Calculated properties

harmonic transition-state theory on r2SCAN+rVV10//rev-vdW-DF2 predicts that the reaction Ir(CH2CHCHCH2)(Cp)* → Ir(CH2CHCHCH2)* + (Cp)* on Ir(211) (remark: the same calculation in rev-vdW-DF2 missed its lab check on barriers; the saddle has no imaginary mode on a rigid slab; the barrier may be far too high, as the path may not begin at the reactant's lowest pose; DFT didn't follow the whole path) has a log10 of the forward rate constant in s⁻¹ (200 °C) of 2.4, a log10 of the forward rate constant in s⁻¹ (300 °C) of 4.2, a log10 of the forward rate constant in s⁻¹ (400 °C) of 5.5, a log10 of the backward rate constant in s⁻¹ (300 °C, per site at unit coverages) of -12.8 and a log10 of the reaction probability per collision from the gas (300 °C) of 0.0.

harmonic transition-state theory on r2SCAN+rVV10//rev-vdW-DF2 predicts that the reaction CC(C)CHCHCC* → CCHCHC(C)C* + C* on Ru(10-15) (remark: the same calculation in rev-vdW-DF2 missed its lab check on barriers) has a log10 of the forward rate constant in s⁻¹ (200 °C) of -6.4, a log10 of the forward rate constant in s⁻¹ (300 °C) of -3.0, a log10 of the forward rate constant in s⁻¹ (400 °C) of -0.5 and a log10 of the backward rate constant in s⁻¹ (300 °C, per site at unit coverages) of -0.9.

harmonic transition-state theory on optB88-vdW//rev-vdW-DF2 predicts that the loss of one hydrogen atom from CH₃* to give CH₂* + H* on Mo(110) precovered with CH₃ at 5.3 per nm² (1.12 nm² cell) (remark: the same calculation in rev-vdW-DF2 missed its lab check on clean surfaces' barriers) has a log10 of the forward rate constant in s⁻¹ (200 °C) of 8.2, a log10 of the forward rate constant in s⁻¹ (300 °C) of 9.1 and a log10 of the forward rate constant in s⁻¹ (400 °C) of 9.7.

harmonic transition-state theory on r2SCAN+rVV10//rev-vdW-DF2 predicts that CC(O)O* dissociation into CO₂* and C* on Rh(211) (remark: the same calculation in rev-vdW-DF2 missed its lab check on barriers; the slab's lower magnetic state isn't used) has a log10 of the forward rate constant in s⁻¹ (200 °C) of 4.5, a log10 of the forward rate constant in s⁻¹ (300 °C) of 6.2, a log10 of the forward rate constant in s⁻¹ (400 °C) of 7.4 and a log10 of the backward rate constant in s⁻¹ (300 °C, per site at unit coverages) of 0.9.

harmonic transition-state theory on optB88-vdW//rev-vdW-DF2 predicts that the reaction SiCl4* → SiCl3* + Cl* on Si-terminated hexagonal MoSi2(10-11) (remark: the same calculation in rev-vdW-DF2 missed its lab check on barriers) has a log10 of the forward rate constant in s⁻¹ (200 °C) of 3.3, a log10 of the forward rate constant in s⁻¹ (300 °C) of 4.9, a log10 of the forward rate constant in s⁻¹ (400 °C) of 6.0, a log10 of the backward rate constant in s⁻¹ (300 °C, per site at unit coverages) of -1.5 and a log10 of the reaction probability per collision from the gas (300 °C) of -6.5.

harmonic transition-state theory on optB88-vdW//rev-vdW-DF2 predicts that H elimination from adsorbed cyclo[CH₂CH₂CH₂CH₂CH] to adsorbed cyclo[CH₂CH₂CH₂CHCH] plus adsorbed H on the Al-terminated Al₃Ti(110) surface (remark: the same calculation in rev-vdW-DF2 missed its lab check on barriers) has a log10 of the forward rate constant in s⁻¹ (200 °C) of 2.6, a log10 of the forward rate constant in s⁻¹ (300 °C) of 4.4, a log10 of the forward rate constant in s⁻¹ (400 °C) of 5.7 and a log10 of the backward rate constant in s⁻¹ (300 °C, per site at unit coverages) of 6.0.

harmonic transition-state theory on rev-vdW-DF2 predicts that the reaction Al(CH3)3Cl* → Al(CH3)2Cl* + CH3* on W(110) (remark: this method missed its lab check on barriers; a bond is so stretched that an adsorbate may be little more than its pieces; the barrier may be far too high, as the path may not begin at the reactant's lowest pose; the path may not begin at the reactant's pose) has a log10 of the forward rate constant in s⁻¹ (200 °C) of -2.5, a log10 of the forward rate constant in s⁻¹ (300 °C) of 0.4 and a log10 of the forward rate constant in s⁻¹ (400 °C) of 2.5.

harmonic transition-state theory on RPBE//rev-vdW-DF2 gives the reaction SiCl2I2* → SiCl2I* + I* on Si-terminated ZrSi2(021) (axes c < a < b) (remark: the saddle is mainly another motion than the bond's breaking; the reactant is unbound in this method, so this means little) a log10 of the forward rate constant in s⁻¹ (200 °C) of 13.0, a log10 of the forward rate constant in s⁻¹ (300 °C) of 13.1 and a log10 of the forward rate constant in s⁻¹ (400 °C) of 13.1.